DFT results

SnPt$_{2}$Y, thin film exposing the (10$\bar{1}$0) face, about 12 Å thick, with nickel in place of the outermost platinum
functional: HISS
theoretical band gap E$_{g}$: 0.00 eV

ordered Hf$_{0.6}$Ti$_{0.4}$S$_{2}$ [C2/m], nanosheet, thickness 1 layer
functional: HSE06+D3(BJ)
theoretical band gap E$_{g}$: 1.37 eV

Ga$_{3}$In$_{3}$P$_{5}$As [Pm]
functional: r2SCAN meta-GGA
lattice constant a: 6.996 Å
lattice constant b: 4.034 Å
length of lattice vector c: 9.933 Å

MoNiB2 [P21/m], (010) surface, 4.5 Å film
functional: r²SCAN+rVV10
work function φ: 4.99 eV

Zn$_{2}$IrSr [R3m], Ba substitutional on Sr, 1 out of 8
functional: HSE06 hybrid DFT
energy of substitution: 0.03 eV

YTe$_{2}$ [P4/nmm]
functional: HSE06 hybrid DFT
remark: doubtful
density of states within about 0.4 eV of the Fermi energy: 0.113 states/eV per atom

Sr$_{4}$Sb$_{2}$N [I4/mmm], (100) facet, 7.5 Å thick film
functional: HISS
work function φ: 3.25 eV

CdRb$_{2}$Ge [Cmcm], P substitutional on Ge, 1 out of 8
functional: r2SCAN meta-GGA
remark: doubtful
energy of substitution: -0.55 eV

Cu$_{6}$Co [R$\bar{3}$]
functional: EAM (force field)
volume: 11.7 Å³/atom

PdSrSb [P$\bar{6}$m2], (11$\bar{2}$0) facet, 9.1 Å thick film
functional: TASK
theoretical band gap E$_{g}$: 0.00 eV

Sc4AsSb3 [Cmmm], Se substituting for As, 1 in 4
functional: DFT (PBEsol)
density of states within about 0.4 eV of the Fermi energy: 0.233 states/eV per atom

AgCu2I4 [P-42m], Zn substituting for Cu, 1 in 8
functional: r2SCAN meta-GGA
lattice constant a: 6.009 Å
length of lattice vector c: 6.389 Å
average nearest-neighbor distance at the 4-coordinate dopant site: 2.635 Å
change in cell volume per atom: 1.178 %

GaZr$_{4}$C$_{2}$ [Cmcm], neutral vacancy on the Zr sublattice (4-fold site), 42-atom supercell, elemental reference states
functional: DFT (PBEsol)
formation energy E$_{f}$: 6.52 eV

Nb$_{2}$Ta$_{3}$TiC$_{3}$ [P3m1]
functional: r²SCAN+D3(BJ)-ATM
density of states within about 0.4 eV of the Fermi energy: 0.454 states/eV per atom

ZnIrMg [I4mm], (110) facet, 8.9 Å thick film
functional: HSE06 hybrid DFT
work function φ: 4.35 eV

Pd$_{9}$Co$_{19}$Fe$_{2}$ [P321], distant dopant pair
functional: CHGNet 0.3.0 (machine-learned potential)
E$_{int}$ of the pair (< 0 for attraction): 0.008 eV

Ni$_{3}$PdCo [R3m], (11$\bar{2}$0) facet, 6.3 Å thick film
functional: DFT-LDA
work function φ: 4.65 eV

NbZr$_{3}$Hf [P$\bar{1}$], (010) facet, 14.0 Å thick film
functional: r2SCAN meta-GGA
density of states within about 0.2 eV of the Fermi energy: 1.230 states/eV per atom

Zn$_{3}$Cd$_{5}$S$_{3}$Se$_{5}$ [P3m1]
functional: r²SCAN+SOC
heat of formation: -0.77 eV/atom

Mo$_{5}$V$_{3}$N$_{8}$ [P2/m], neutral vacancy on the vanadium sublattice (site 1 of 2), supercell size: 32 atoms
functional: optB88-vdW
density of states within about 0.4 eV of the Fermi energy: 0.358 states/eV per atom
spin polarization near E$_{F}$: 6.68 %
net spin magnetic moment per cell: 0.558 μB
maximum local spin moment: 0.816 μB

AlZn$_{2}$SrSi [I4mm], (100) facet, 8.5 Å thick film
functional: DFT (PBEsol)
density of states within about 0.2 eV of the Fermi energy: 0.434 states/eV per atom

Cd3ZnSTeSe2 [Amm2, no. 38]
functional: BEEF-vdW
heat of formation: -0.55 eV/atom

NdAuSb2 [P4/nmm]
functional: DFT (PBEsol)
volume: 24.1 Å³/atom

La4GeSb [P21/m]
functional: SevenNet-l3i5 (machine-learned potential)
remark: doubtful: it relaxed to a cell whose proportions differ from the given one's by over 8%
volume: 32.4 Å³/atom

CuAuSrGe$_{2}$ [I$\bar{4}$m2], Sn substitutional on Ge, 1 out of 10
functional: DFT-LDA
remark: doubtful: it includes the strain energy of another functional's geometry
energy of substitution: 0.05 eV

Ir$_{2}$Ru$_{3}$ [P$\bar{6}$m2]
functional: AM05
density of states within about 0.4 eV of the Fermi energy: 0.902 states/eV per atom

Fe4CoPt3 [C2/m], Pd substituting for Pt (next to 4 Co and 8 Fe), 1 in 12
functional: DFT (PBEsol)
energy of substitution: 0.49 eV

Zn$_{3}$NiZr [P2$_{1}$/m]
functional: r²SCAN+rVV10
volume: 14.7 Å³/atom

BaAuGa2 [R-3m], (11-20) surface, 6.6 Å film
functional: r2SCAN meta-GGA
density of states within about 0.2 eV of the Fermi energy: 0.465 states/eV per atom

K2Li2PbO4 [C2/m], neutral K interstitial, 27-atom cell, from the pure elements
functional: AM05
remark: doubtful: it includes the strain energy of another functional's geometry
formation energy E$_{f}$: 1.68 eV

ZrTaC2 [P3m1], neutral Zr vacancy (site 2 of 3), 36-atom cell
functional: DFT (PBEsol)
density of states within about 0.4 eV of the Fermi energy: 0.295 states/eV per atom

ordered Sn$_{0.125}$Ge$_{0.125}$Si$_{0.75}$ [Pmm2], C substitutional on Ge, 1 out of 4
functional: HSE06 hybrid DFT
theoretical largest energy gap near the Fermi level: 0.571 eV
theoretical occupied-unoccupied gap: 0.571 eV